- KAsF6 (P312): r2SCAN, of the electrons alone, at long wavelengths birefringence Δn 0.006, n 1.338
- Ba2B3S6Br (No. 155): HSE06, of the electrons alone, at long wavelengths birefringence Δn 0.338, n 1.855
- PtHf2N2Br4 (No. 12): r2SCAN, of the electrons alone birefringence Δn 0.518, n 2.205
- KBeBO3 (Cc): r2SCAN, of the electrons alone, at long wavelengths birefringence Δn 0.060, n 1.517
- Na3Cu3P2 (No. 164): r2SCAN, of the electrons alone, at long wavelengths birefringence Δn 0.962, n 2.878
- LiSrN (P42/mmc): r2SCAN, of the electrons alone, at long wavelengths birefringence Δn 0.227, n 2.416
- AuGaO3 (No. 51): r2SCAN, of the electrons alone birefringence Δn 0.729, n 2.362
- Sr2IrNbO6 (No. 87): r2SCAN, of the electrons alone birefringence Δn 0.032, n 2.574